Computed values

r2SCAN meta-GGA gives Zr7N8 (P-1) a VLT (10 nm film) of 73 %, a spectral extent of optical hyperbolicity of 0.00 eV and a ⟨ε2^inter⟩ (800–2500 nm) of 20.